First-principles data

crystal, method, valence offset (film less substrate) [eV], conduction offset (film less substrate) [eV]
Pbam Bi2Al4O9(001) on Pnma LaAsTe(001), r2SCAN+rVV10 with HSE06 band edges, -2.61, 0.80
monoclinic Al2O3 (100) on a WSe2 (0001) substrate, r2SCAN+rVV10 with HSE06 band edges, -2.72, 2.51